1. bare Ru(0001) surface, reaction CoCp2 → C10H9Co* + H* (by C-H scission; CoCp2 = bis(cyclopentadienyl)cobalt) at a full inhibitor layer of bis(dimethylamino)dimethylsilane (bound by SiMe2(NMe2)2 → SiC6H17N2* + ½ H2; 1.9 per nm²), less one molecule per cell,, 1.57 nm² cell: r2SCAN+rVV10 Bader charge of the reacting Ru atom at the transition state 0.06 e, Bader charge of the reacting C atom at the transition state -0.28 e, Bader charge of the reacting H atom at the transition state -0.02 e